First-principles data

| crystal | space group | system | functional | remark | result |
|---|---|---|---|---|---|
| Rb2LiVS4 | Fddd | (010) surface, 6.5 Å film | r2SCAN | - | E_vac − E_CBM 3.3 eV |
| Pd3IrSc4 | P4/mmm, #123 | - | PBEsol | - | density of states within about 0.4 eV of the Fermi energy 0.671 states/eV per atom |
| Ga6InAl5O18 | P1, #1 | - | HSEsol | - | calculated electronic band gap 4.6 eV |
| MoSSe | Pmmn, #59 | sheet, 1L nanosheet | HSE06+D3 | - | calculated direct gap E_g,dir 2.135 eV |
| WGe2 | P6_222, #180 | - | r2SCAN | - | elastic stiffness coefficient c33 377.8 GPa; elastic stiffness coefficient c44 104.8 GPa; Voigt-Reuss-Hill Poisson ratio ν_VRH 0.259; v_L (polycrystal) 5.259 km s⁻¹; polycrystalline transverse sound velocity 2.998 km s⁻¹; Θ_D (elastic) 401.6 K |
| γ-MoC | - | - | PBEsol+DMFT | - | largest persistent d-electron local moment in the paramagnet 0.047 μ_B; largest instantaneous d-shell magnetic moment 1.704 μ_B; m*/m_band 1.061 |
| Al3GaW3Ge2 | C2, #5 | neutral interstitial C atom, pure-element reservoirs, 27-atom supercell | HSE06 | doubtful: it includes the strain energy of another functional's geometry | defect formation enthalpy ΔH_f 2.3 eV |
| BiLa6SbO6 | Cm, #8 | - | TM | doubtful: it includes the strain energy of another functional's geometry | E_mix (ref. La3BiO3 and La3SbO3, both C2/m) 0.462 meV atom⁻¹ |